When Ba$_2$ScAsO$_6$ [No. 225] is calculated with DFT-r2SCAN, the volume is 12.9 Å³/atom.
We ran BEEF-vdW on ZrRhCuSi$_2$ [No. 119] and found that its volume is 15.0 Å³/atom.
We ran DFT-HSE06 on Cs$_2$KInCl$_6$ [No. 148] and found that its calculated smallest direct gap is 5.117 eV.
We ran DFT-PBEsol on HHgOF [No. 62] (remark: without LO-TO splitting) and found that its highest zone-center phonon is 3098 cm-1.